DFT results

We ran LDA on Zr on the Ca site (Zr$_\text{Ca}$) in Pt$_3$IrCa$_2$Si$_4$ (C222) (1 in 6) and found that its density of states within about 0.4 eV of the Fermi energy is 0.382 states/eV per atom.
We ran r²SCAN+D3(BJ)-ATM+SOC on Ta$_{12}$GeSe$_{23}$ (P31m) and found that its density of states within about 0.4 eV of the Fermi energy is 0.600 states/eV per atom.
When Ni$_3$PtGe$_2$ (P4mm) is calculated with LDA, the density of states within about 0.4 eV of the Fermi energy is 0.290 states/eV per atom.
When NbSe$_5$ (Cmcm) is calculated with HSE06+D3(BJ) (remark: doubtful), the density of states within about 0.4 eV of the Fermi energy is 0.278 states/eV per atom.